DFT-PBEsol gives a neutral Sn vacancy defect (VSn) in Ge2 O6 Sn1 Zn1 (R3) (40-site supercell, all Δμ = 0 relative to the elemental phases) (remark: doubtful: a reported test of magnetic order or of stability may not show what is said of it) a formation energy E_f of -1.9 eV.

HISS gives the Al5 Se8 (0 0 1) surface (F-43m) (10.4 Å slab) (remark: doubtful: it includes the strain energy of another functional's geometry) a surface energy per unit area of 0.1 J/m2.

DFT (r2SCAN) gives ordered In₀.₂₅Ga₀.₇₅Sb (Pmm2) an a of 4.409 Å, a cell parameter along the b axis of 8.835 Å and a lattice parameter c of 6.229 Å.

r²SCAN+SOC gives P substituting for N in Nb2WCN2 (P-6m2) (1 in 8) a density of states within about 0.4 eV of the Fermi energy of 0.230 states/eV per atom.